Calculated properties

Q: What does DFT-HSE06 give for La2Pt4NiGa3 (space group P-4m2)?
A: The electronic density of states near the Fermi level (within about 0.4 eV) is 0.432 states/eV per atom.

Q: What does DFT-PBEsol give for the (100) surface of orthorhombic GaCu₂Ca₂ (space group Immm) (8.5 Å thin film)?
A: The WF is 3.19 eV.

Q: What does DFT-r2SCAN give for rhombohedral ZnSnSbBi (space group R3m)?
A: The a is 4.550 Å, the cell length c is 22.14 Å, the ρ is 6.463 g/cm^3, the mean nearest-neighbour distance is 2.743 Å and the shortest interatomic distance d_min is 2.678 Å.

Q: What does DFT-r2SCAN give for Sn incorporated on the Mg sublattice in orthorhombic Au₂Sc₃Mg (space group Pmc2₁) (1 out of 4)?
A: The electronic density of states near the Fermi level (within about 0.4 eV) is 0.611 states/eV per atom.

Task: estimate the DFT-r2SCAN result for B substituting for Zn in BeZnTe2 (space group I-42d) (1 in 8).
Answer: computed maximum bandgap in the neighbourhood of the Fermi energy 1.255 eV and computed energy gap between occupied and unoccupied states 0.000 eV

Q: What does DFT-r2SCAN give for the (100) surface of tetragonal Pt₂HfSi₂ (space group I4/mmm) (5.9 Å thin film)?
A: The mean nearest-neighbour distance is 2.472 Å, the distance between the top and bottom atomic planes of the slab is 4.739 Å and the shortest interatomic distance d_min is 2.340 Å.

Q: What does DFT-HSE06 give for the (101) surface of Ruddlesden-Popper Fe₂Sr₃O₆ (space group I4/mmm) (7.5 Å thin film) (remark: not the ground state)?
A: The net magnetic moment μ is 0.91 μ_B/atom.

Q: What does r2SCAN+D3(BJ) give for a neutral S-site vacancy (site 1 of 3) in trigonal SnVS₃Te (space group P3m1) (supercell of 24 atoms) (remark: doubtful: the cell, or its vacuum, may be too small for this result)?
A: The electronic density of states near the Fermi level (within about 0.4 eV) is 0.325 states/eV per atom, the spin polarization P close to the Fermi level is 21.50 %, the total spin moment m_s of the cell is 3.988 μB and the largest single-site spin moment (m_max) is 1.682 μB.

Task: estimate the DFT-PBEsol result for a neutral Ge-site vacancy (next to 4 Ge) in hexagonal SnGe₂C (space group P6̄m2) (pure-element reservoirs, 32-atom supercell).
Answer: E_form 0.98 eV

Q: What does r2SCAN+SOC give for cubic Sm₃LaN₄ (space group Pm3̄m) (remark: doubtful: the cells may be in different spin or electronic states, so their differences needn't come from the stated change)?
A: The electronic density of states near the Fermi level (within about 0.4 eV) is 0.765 states/eV per atom.

Q: What does DFT-HSE06 give for Pb incorporated on the Ge sublattice in scheelite-type hafnium germanate (1 out of 4)?
A: The a is 4.946 Å, the cell length c is 10.55 Å, the ⟨d⟩ from the doped site to its 4 NNs is 2.017 Å and the change in average atomic volume is 4.306 %.

Q: What does DFT (LDA) give for monoclinic Ti₃S₄Te₂ (space group C2/m)?
A: The electronic density of states near the Fermi level (within about 0.4 eV) is 0.390 states/eV per atom.

Q: What does r2SCAN+SOC give for Mg incorporated on the Ag sublattice in tetragonal Al₇AgCa₂ (space group P4mm) (1 out of 4) (remark: doubtful)?
A: The ΔE_sub is 1.02 eV.

Q: What does vdW-DF3-opt1 give for a neutral Sn-site vacancy (next to 6 Ag, 2 In and 4 Sn) in orthorhombic Sn₂InAg₇Au₂ (space group Amm2) (supercell of 36 atoms) (remark: doubtful)?
A: The electronic density of states near the Fermi level (within about 0.4 eV) is 0.250 states/eV per atom.

Q: What does DFT-HSE06 give for tetragonal YbHBr (space group P4/nmm)?
A: The elastic stiffness constant C44 is 4.72 GPa, the ν (Hill average) is 0.177, the v_L (polycrystal) is 2.066 km/s, the transverse elastic wave velocity in the polycrystal is 1.294 km/s and the Debye temperature derived from elastic moduli is 152.5 K.

Q: What does DFT-PBEsol give for the (010) surface of monoclinic WV₉ (space group P2₁/m) (4.2 Å thin film)?
A: The WF is 4.75 eV.

Q: What does MACE-MPA-0 (machine-learned potential) give for a neutral In-site vacancy in cubic InCuCoSc (space group F4̄3m) (pure-element reservoirs, 32-atom supercell)?
A: The E_form is 2.85 eV.

Q: What does DFT-PBEsol give for neutral Ni on the Ge site in monoclinic Ni₄Zr₃Ge₂Si₂ (space group C2/m) (pure-element reservoirs, 33-atom supercell) (remark: doubtful: it relaxed to a cell whose proportions differ from the given one's by over 8%)?
A: The E_form is 1.55 eV.

Q: What does PET-OMat-S (machine-learned potential) give for monoclinic ordered Mg₀.₂₅Hg₀.₂₅Zn₀.₂₅Cd₀.₂₅S (space group Cm)?
A: The heat of formation is -0.74 eV per atom.

Q: What does DFT-PBEsol give for rhombohedral ZrBi₃Na₃S₈ (space group R3̄m)?
A: The heat of formation is -0.93 eV per atom.

Q: What does rev-vdW-DF2 give for Sn incorporated on the Al sublattice in L12 AlPt₃ (1 out of 8) (remark: doubtful: it includes the strain energy of another functional's geometry)?
A: The ΔE_sub is 1.91 eV.

Task: estimate the DFT (LDA) result for the (110) surface of MgPt4Pd4 (space group I4/mmm) (11.8 Å film).
Answer: electronic density of states near the Fermi level (within about 0.2 eV) 1.397 states/eV per atom

Q: What does DFT-HSE06 give for the (110) surface of monoclinic ordered GeSe₀.₂₅Te₀.₇₅ (space group P2/c) (10.4 Å thin film) (remark: doubtful: the cells may differ in a second way, such as a distortion that only some of them made, so their differences needn't come from the stated change)?
A: The electron affinity (EA) is 3.47 eV.

Q: What does DFT-HSE06 give for a (112̄0)-oriented film of Ag₃Pt (parent-cubic {110} orientation, thickness of about 8 Å, with replacement of the outermost silver by copper) (remark: doubtful)?
A: The electronic density of states near the Fermi level (within about 0.2 eV) is 0.261 states/eV per atom.